Computed values

Calculations on monoclinic K₂NaCeCl₆ (potassium sodium cerium chloride) (P2₁/c) with r2SCAN+U yield a net magnetization of 0.1 μB per atom.
Calculations on Nb2WCo9 (P4/mmm) with r2SCAN yield a mean interband ε″ (800–2500 nm) of 32.
Calculations on monoclinic CrSe₃ (chromium selenide) (P2₁/c) with r2SCAN+rVV10 shifted to the HSE06 gap yield an index of refraction at 589 nm approximately perpendicular to the bc-plane of 3.25, a nb(589 nm) of 4.19 and a refractive index (589 nm, 3° from c) of 4.49.
With r2SCAN, we obtain for tetragonal La₂O₂Te (lanthanum oxytelluride) (I4/mmm) an effective hole mass parallel to the ab plane of 0.42 m_0 and a m*h,∥c of 2.4 m_0.